{"compound": "RbKCl2", "space_group": "R-3m", "method": "HSE06", "a [Å]": 4.595, "unit cell dimension c [Å]": 22.56, "ρ_calc [g cm⁻³]": 2.361, "average nearest-neighbour interatomic distance [Å]": 3.226, "lab value": "K0.5Rb0.5Cl (alloy, rock salt, Fm-3m): density 2.434 g/cm³ (300 K, X-ray density)"}